Calculated properties

* hexagonal strontium nickelate (P6₃/mmc, no. 194): hybrid DFT (HSE06) calculated bandgap 3.0 eV
* indium antimonate (I4₁md, no. 109): DFT (r2SCAN) formation energy from the elements -1.7 eV/atom
* NiIr₇ (Fm3̄m, no. 225): DFT (r2SCAN) maximum atomic magnetic moment μ_max 1.15 μB, μ_0M_s 0.27 T, spin polarization ratio at the Fermi energy (absolute value) 12 %, energy change from FM to the most stable non-FM ordering 200 meV per magnetic atom
* V₃Re₄N₅ (0001) surface (P6̄m2, no. 187): DFT (r2SCAN) E_surf 1.6 J m⁻²
* FeVO₃ (R3̄, no. 148): r2SCAN+U total magnetic moment per atom 0.6 μB/atom; vs experiment: FeVO3 (phase not stated): saturation moment per atom 0.03 μB (4.2 K, at 11 kG, weak net moment, vibrating coil magnetometer)
* NASICON-type TlTi₂(PO₄)₃: hybrid DFT (HSE06) total magnetic moment per atom 0.0 μB/atom
* Co3NiBe2Si2 (Pn-3m): DFT (r2SCAN) (remark: the magnetic order is undecided) total magnetic moment per atom 0.2 μB/atom
* Hf₃Sn₂N₂ (P3̄m1, no. 164): DFT (r2SCAN) theoretical density 10.84 g/cm³, atomisation energy per atom 6.06 eV/atom, DOS(E_F) 0.709 per eV per atom
* Cs₂ZnSnSe₄ (C2/c, no. 15): r2SCAN+rVV10 formation energy from the elements -1.1 eV/atom
* Zn₃Ti₂O₇ (Cmc2₁, no. 36): DFT (r2SCAN) shear modulus μ 77 GPa, Young modulus 200 GPa
* rock-salt ThC (Fm-3m), (100) surface: DFT (r2SCAN) work function Φ 2.9 eV
* La₂MgSiO₆ (R3̄, no. 148): HSEsol volume per atom 11 A^3/atom